Simulation summary

Mo(NH)Br on Mo/N-terminated β-Mo₂N(001) by rev-vdW-DF2 -> shortest bond from adsorbate Mo to surface Mo 2.66 Å, nearest surface Mo distance from adsorbate Br 2.70 Å, nearest surface Mo distance from adsorbate N 2.05 Å, molybdenum–bromine bond length in the adsorbate 2.52 Å, molybdenum–nitrogen bond length in the adsorbate 1.86 Å, nitrogen–hydrogen bond length in the adsorbate 1.02 Å
MoBr3 adsorbed on Mo(110) precovered with 8.0 O per nm², 1.12 nm² cell by rev-vdW-DF2 (remark: the layer rearranges into a higher form than its reference, and a lower one may exist) -> shortest bond from adsorbate Mo to surface Mo 2.51 Å, nearest surface Mo distance from adsorbate Br 2.72 Å, longest Mo-Br bond length in the adsorbate 2.62 Å